{"formula": "Sc(Me-amd)3 adsorbed on Al/Sc-terminated Al3Sc(111) precovered with 6.9 CH3 per nm²", "case": "2.03 nm² cell, Me-amd: N,N'-dimethylacetamidinate", "xc": "rev-vdW-DF2", "remark": "this method missed its lab check on clean surfaces; it binds differently on the clean surface", "shift in adsorption energy vs. the clean surface (positive if weaker) [eV]": 1.74}
{"formula": "amorphous Ga-Zn mixed oxide with a molar Ga-to-Zn ratio of 1:1", "case": "O atom (neighbours Ga at 1.82 Å (which has 4 O), Zn at 1.89 Å (3 O), Ga at 1.89 Å (4 O); 2.89 Å from the defect) at an O vacancy (charge +2; the missing O was bonded to 2 Ga and 2 Zn; nearest metals Ga at 1.9 Å, Zn at 2.2 Å, Zn at 2.3 Å, Ga at 3.3 Å and Zn at 3.6 Å)", "xc": "HSE06 ΔSCF on r²SCAN geometries", "remark": "not checked against measurements; a learned potential made the glass; includes a lasting rearrangement of the glass; without the cell's charged background, about 0.2 eV higher per unit of positive charge", "O 1s core-level shift (CLS) from the mean O binding energy in the pristine film [eV]": 0.53}
{"formula": "α-cristobalite SiO2(101) with 2.4 OSiMe3 and 2.4 OH per nm²", "case": "O atom (in a molecule with no bond to the surface; bonded to C and Si; one of 3 alike) of intact adsorbed SiPh(OMe)3, coverage 0.61 per nm²", "xc": "HSE06 ΔSCF on r²SCAN+rVV10 geometries", "remark": "not checked against measurements; one of several forms of this termination", "core-level O 1s binding-energy shift (relative to O bonded to C and Si in gaseous SiPh(OMe)3) [eV]": -0.37}
{"formula": "regular Ge-Ge bond near the interface of GeO₂ on Ge(001) after nitridation of the GeO₂, with 2 F atoms added", "case": "1.1 Å into the Ge from interface 2", "xc": "r²SCAN", "remark": "one site in one model; not checked against measurements", "binding energy (positive if bound) relative to 2 separate atoms of interstitial F 7.0 Å into the Ge (Fermi level at the VBM of Ge) [eV]": 2.02, "binding energy (positive if bound) relative to 2 separate atoms of interstitial F 7.0 Å into the Ge (Fermi level at mid-gap of Ge) [eV]": 1.75, "binding energy (positive if bound) relative to 2 separate atoms of interstitial F 7.0 Å into the Ge (Fermi level at the CBM of Ge) [eV]": 1.49}